Computed values

With scalar-relativistic PBE0, we obtain for a free pair of neutral niobium and technetium atoms (most stable electronic state found, E = 0 for the dissociated atoms) (remark: not checked against measurements) an energy relative to the separated atoms at R = 1.3 Å of 31.65 eV, an energy relative to the separated atoms at R = 1.4 Å of 15.47 eV, an energy relative to the separated atoms at R = 1.5 Å of 5.834 eV, an energy relative to the separated atoms at R = 1.6 Å of 0.350 eV, an energy relative to the separated atoms at R = 1.8 Å of -3.815 eV and an energy relative to the separated atoms at R = 2 Å of -4.333 eV. Calculations on H<sub>3</sub>O⁺-mediated Si–N hydrolysis in the SiN_x cluster model Si(NH<sub>2</sub>)<sub>3</sub>-NHSi(NH<sub>2</sub>)<sub>3</sub> in aqueous acid (extra explicit waters: 3, etchant: 1 M, mechanism: associative) with PBE0-D3(BJ)/SMD//B3LYP-D4 (remark: this method missed its lab check; probably overstates the barrier, as another protonated group would leave first; another path, with a much lower barrier, may be taken instead; ωB97M-V's Si-N barriers are far below those from measured etch rates) yield an overall free-energy barrier ΔG‡ (25 °C, largest climb from the reactants or any earlier minimum) of 56.5 kJ/mol and a log10(k<sub>Eyring</sub>/s⁻¹) per bond at 25 °C with 1 mol/L etchant of 2.9. Calculations on a full inhibitor layer of CF3COOH (bound by CF3COOH + OH* → C2O2F3* + H2O) on methylated amorphous SiO2 (a model of SiOCH), with 2.8 Si-CH3 and 1.4 OH per nm² (1.45 nm² cell, 0.7 molecules per nm²) with r2SCAN+rVV10 (remark: another form might fill its gaps; one patch of a glass that a learned potential made; the slab may have a lower form; this layer may not form) yield an average O-Si bond length to the surface of 1.68 Å, an average total Bader charge of the largest chemisorbed fragment of a molecule of -0.87 e and a change in the cell's dipole moment from the uninhibited surface (positive if its positive end points outward) of -0.13 e Å. Calculations on ion-pair production in the gas phase (e + MoCl<sub>3</sub>I → MoCl<sub>3</sub>⁺ + I⁻ + e) with CCSD(T)//ωB97X-D3(BJ) (remark: not checked against measurements; some of this molecule's thresholds have a large triples correction) yield a thermochemical threshold at 0 K of 8.12 eV. Calculations on the reaction CH3CHCH* → CH3CCH* + H* on Si-terminated NbSi2(10-12) with rev-vdW-DF2 (remark: not checked against measurements) yield an energy of reaction with all species adsorbed separately of -0.11 eV. With HSE, we obtain for interstitial H next to interstitial H in alpha-Al2O3 in R-3c (charge -1, spin 1/2, about C1 symmetry) (remark: this charge is never the stable one) a total net spin on aluminum atoms of 0.01 electrons, a total net spin on hydrogen atoms of 0.66 electrons and a total net spin on oxygen atoms of 0.33 electrons. Calculations on the removal of one surface atom as H2O(g) on hydroxylated wurtzite ZnO(0001) with 5.6 bridging OH per nm², after adsorbing 1.8 HF per nm² (1.08 nm² supercell) with HSE06//r2SCAN+rVV10 (remark: not checked against measurements; a rebuilt layer, which a real surface needn't reach; an upper bound; the polar slab has an unscreened field) yield a minimum removal energy over the sites sampled, any ligands coming from the surface of 1.07 eV. With PBE0-D4//rev-vdW-DF2, we obtain for the sublimation Zn4(OCH2tBu)4(Et)4(s) → Zn4(OCH2tBu)4(Et)4(g) (crystal of discrete molecules packed in P42/n, 2 f.u. in the primitive cell) (remark: the same calculation in rev-vdW-DF2 missed its lab check on differences between like compounds) an E<sub>sub</sub> (no ZPE or thermal corrections) of 146.4 kJ/mol, a ΔH<sub>subl</sub> at T = 298 K of 144.6 kJ/mol and a static sublimation energy (D4 dispersion term only) of 174.9 kJ/mol. Calculations on the reaction Al(CH3)3Cl* + TiCpCl2* → Ti(CH3)CpCl2* + Al(CH3)2Cl* on Al-terminated Al3Ti(110) with harmonic transition-state theory on RPBE//rev-vdW-DF2 (remark: an adsorbate has partly split; only an estimate, as no saddle converged) yield a log10 of the site-normalized backward rate constant in s⁻¹ at unit coverages, 300 °C of 12.4. Calculations on Cu on Al's site in CuAl2 in I4/mcm with r2SCAN + defect scattering theory (remark: not checked against measurements) yield a direction-averaged residual resistivity per atomic percent in the dilute limit of 2.60 μΩ cm per at.%, an a-axis residual resistivity per atomic percent in the dilute limit of 2.71 μΩ cm per at.% and a Δρ<sub>0</sub>,c per at.% in the dilute limit of 2.38 μΩ cm per at.%. With rev-vdW-DF2, we obtain for TaCp(CO)3 adsorbed on Si-terminated TaSi2(10-12) (remark: the surface itself rearranges) an adsorbate net charge from Bader charge analysis of -0.88 e, an adsorbate-induced work function change, one adsorbate per 2.04 nm² of -0.56 eV and an ω<sub>max</sub> of the adsorbate (harmonic) of 3158 1/cm. Calculations on ZrO<sub>2</sub> (polar orthorhombic Pca2₁) doped with Ba on 3.12% of the cation sublattice and charge-balanced by vacancies on 1.56% of O sites ((001) film with ε<sub>xx</sub> = ε<sub>yy</sub> = +2% in the film plane, one quasirandom Zr<sub>31</sub>BaO<sub>63</sub> supercell, monodomain, index 1 for the long axis, index 3 for the polarization direction relative to fluorite) with DFT-LDA (remark: not checked against measurements) yield a clamped-film piezoelectric coefficient d<sub>33</sub>,f along the film normal of -7.07 pm/V.